{"compound": "ordered Mg0.2Cd0.8S0.4Se0.6", "space_group": "R3m", "method": "PBEsol", "average volume per atom [Å^3/atom]": 26.3}
{"compound": "MnP-type tungsten phosphide", "space_group": "Pnma", "system": "ε_biax = +2% in the (010) plane", "method": "HSE06", "remark": "without LO-TO splitting", "highest phonon wavenumber at q = 0 (without LO–TO splitting) [cm^-1]": 415}
{"compound": "VPt2", "space_group": "Cmcm", "method": "BLYP", "DOS within ~0.2 eV of EF [states/eV per atom]": 0.922}
{"compound": "Cu2SiS3", "space_group": "Cmc21", "system": "-1% biaxial strain in the (001) plane", "method": "HSE06", "remark": "without LO-TO splitting", "highest phonon wavenumber at q = 0 (without LO–TO splitting) [cm^-1]": 581}